Computed values

gas-phase ion-pair formation e⁻ + BCl3(NHMe2) → BCl3⁻ + HNMe2⁺ + e⁻
functional: B2GP-PLYP-D3(BJ)//ωB97X-D3(BJ)
remark: not checked against measurements
reaction threshold energy from thermochemistry at 0 K: 9.07 eV

Ga2O3 in the amorphous state, Ga atom (bonded to 5 O; 2.62 Å from the defect) at interstitial H (charge -1; as a hydroxyl; nearest metals Ga at 2.6 Å, Ga at 2.6 Å, Ga at 2.8 Å, Ga at 2.8 Å and Ga at 2.9 Å)
functional: DFT (r2SCAN)
remark: not checked against measurements; a learned potential made the glass; metals trap two of the electrons, and in HSE06 such forms are almost never as stable as charge +1; without the cell's charged background, about 0.2 eV higher per unit of positive charge; with the core hole its sign may differ
Ga 1s binding energy shift in the initial-state approximation, relative to the Ga mean in the pristine film: -0.04 eV
initial-state Ga 1s core-level shift (CLS) from the same atom's binding energy in the pristine structure: 0.11 eV

Al substituting for Ni at the Σ5 (310)[001] symmetric tilt grain boundary in fluorite NiSi2, substituting for Ni 0.2 Å from the boundary plane, one solute atom per 0.92 nm²
functional: DFT (r2SCAN)
remark: not checked against measurements
E_seg vs. substitutional solute in bulk NiSi2 (E_seg < 0: segregation favored): -2.14 eV

transition-state structure for vapor-phase formation of MoO2(CH3O)Br and SiBr(OSiH3)3 from MoO2Br2 and Si(OCH3)(OSiH3)3, singlet path; second reactant: a molecular model of a methoxy group; surface modeled: silica
functional: ωB97X-D3(BJ)
r_Mo–Br (breaking bond): 2.78 Å
Mayer bond order of the scissile molybdenum–bromine bond: 0.45
r_Si–O (breaking bond): 2.06 Å
Mayer bond order of the scissile silicon–oxygen bond: 0.42
Mo···O separation in the nascent bond: 1.97 Å
Mayer bond order (MBO) of the Mo–O bond being formed: 0.61

a-InZnO (In:Zn = 1:1), Zn atom (bonded to 4 O; 3.23 Å from the defect) at an O vacancy holding one H (charge -1; as H on metal; the missing O was bonded to 2 In and 1 Zn; nearest metals In at 1.6 Å, In at 1.8 Å, Zn at 2.3 Å, In at 3.2 Å and In at 3.3 Å)
functional: DFT (r2SCAN)
remark: such values missed their lab check; a learned potential made the glass; the structure isn't a minimum in HSE06; it may ionize in a larger cell; metals trap two of the electrons, and in HSE06 such forms are almost never as stable as charge +1
nuclear quadrupole coupling constant C_Q of ⁶⁷Zn: 29.4 MHz
electric-field-gradient (EFG) asymmetry η: 0.05

clean Ir(111), ordered monolayer of the thiol C8H18S (R-SH → RS* + ½ H2, R = octyl), 5.24 molecules per nm², 1 per cell
functional: rev-vdW-DF2
remark: this kind of calculation missed its lab check; such tilts were far too large
chain tilt θ_t away from the perpendicular to the surface: 4 degrees

2H-WS2 (P63/mmc) with As on 2.08% of the S sites (7.7×10²⁰ cm⁻³), bulk layered crystal, periodic array of neutral dopants, at the undoped r2SCAN+rVV10 lattice, no spin-orbit coupling
functional: HSE06 on r2SCAN+rVV10 geometries
remark: this method missed its lab check
rigid-band optical mass of the undoped host at the same hole density: 0.740 m₀
ħω_p (unscreened, undoped host in the RBA, equal hole density): 1.19 eV

amorphous InGaZnO4 (cooled at 3 K/ps), O atom (bonded to 1 In, 2 Ga and 1 Zn; 3.75 Å from the defect) at interstitial H (charge -1; as a hydroxyl; nearest metals In at 2.3 Å, Ga at 2.5 Å, In at 2.5 Å, Ga at 2.8 Å and Zn at 3.0 Å)
functional: LAK on r2SCAN geometries
remark: such values missed their lab check; a learned potential made the glass; metals trap two of the electrons, and in HSE06 such forms are almost never as stable as charge +1
¹⁷O quadrupolar coupling constant C_Q: 4.44 MHz

amorphous Nb2O5, reaction Nb-O + H2O → Nb-OH + H-O of one molecule with one Nb-O bond, at one 2 Å bond picked as typical, with the attacked Nb bonded to 6 O, and the leaving O to 2 Nb at an angle of 163° to the bond
functional: r2SCAN+rVV10
remark: not checked against measurements; a learned potential made the glass; other bonds change too; the search is unsure in glasses with a metal
pre-reactive complex energy relative to the separated reactants (free molecule and empty glass): -0.87 eV

CoSi2 [Fm-3m], fluorite-type structure, in tension along [111], other stresses relaxed
functional: RPBE
σ_true at 22.5% tensile strain: 27.1 GPa

free-standing 2H-WSe2 monolayer with N at the Se site
functional: r2SCAN+rVV10
remark: not checked against measurements
formation enthalpy of the neutral defect with respect to N2(g) and Se(s): 1.15 eV

bixbyite In2O3 [Ia-3], interstitial Li, in the lowest form on its migration path
functional: DFT (PBEsol)
remark: not checked against measurements
lowest of the three principal elastic dipole components, charge +1, Fermi level pinned to the VBM (positive = lattice dilation): 4.6 eV
P_2 (principal elastic dipole components ordered P_1 ≤ P_2 ≤ P_3, positive = expansive), q = +1, E_F = E_VBM: 5.8 eV
maximum eigenvalue of the elastic dipole tensor P_ij for q = +1 and E_F = E_VBM (positive = expansive): 7.7 eV

Si0.5Ge0.5(100)-(2×1), with one Cl on each dimer atom, etch step (*Ge)SiCl3 + *Ge-Cl → *Ge-*Ge + SiCl4(g), where the two that stay were already bonded before the step (SiCl4 leaving, with a neighbour's Cl; once the site has reacted with 2 HCl), at the Si that starts bonded to Cl at 2.03, Cl at 2.03, Cl at 2.04 and Ge at 2.43 Å, whose 2.43 Å bond breaks, 1.22 nm² cell
functional: r2SCAN+rVV10
remark: includes the strain of a crowded layer; one random arrangement of the alloy; so low a frequency is only rough
lower limit on the imaginary-mode frequency ν_i at the saddle point: 115 cm^-1

zincblende BP, point defect H_i, charge -1, no free-carrier scattering, 1e20 defects/cm³
functional: HSE06 (partly with r2SCAN force constants) + T-matrix and Boltzmann transport
remark: the same calculation in r2SCAN missed its lab check on dopants that give free carriers; from a small supercell, whose images affect the defect strongly
reduction in lattice thermal conductivity at room temperature: 39 %
increase in thermal resistivity at room temperature: 1.2 m K/kW

Cu2O(100) with 5.6 bridging OH per nm² (a model of copper's native oxide), H2 adsorbed on a full inhibitor layer of bis(dimethylamino)dimethylsilane (bound by SiMe2(NMe2)2 + H* → SiC4H12N* + C2H7N; 1.4 per nm²), 1.43 nm² cell, gas at 10 Pa
functional: transition-state theory on r2SCAN+rVV10
remark: this method missed its lab check on layers' densities and losses
common logarithm of the fraction of sites occupied by the intact molecule at equilibrium at 250 °C, disregarding reactions: -8.3

180° domain wall on (010) in ferroelectric orthorhombic Pca2_1 Hf0.5Zr0.5O2 with Al substituted for Hf at the wall, with the tetragonal pattern kept and the polar layers in register, cations ordered in planes that alternate along c, at +1% biaxial strain across the polar axis, charge -1, defect at (0, 0, 0) of the non-polar parent's cell, one defect per 53 Å² of wall, wall moving with oxygen staying in its cation tetrahedron
functional: r2SCAN on r2SCAN+rVV10 geometries
remark: not checked against measurements
clean-wall barrier for an equal wall area: 0.203 eV